Na8EuSn6 (space group P21/m) | r2SCAN | mean Bader charge (Na) 0.78 e | mean Bader charge (Eu) 1.24 e | mean Bader charge (Sn) -1.24 e
ordered Ba0.5Sr0.5SbAs (space group Pm) | r²SCAN+rVV10 | mean Bader charge (Ba) 1.28 e | mean Bader charge (Sr) 1.41 e | mean Bader charge (Sb) -0.53 e | mean Bader charge (As) -0.81 e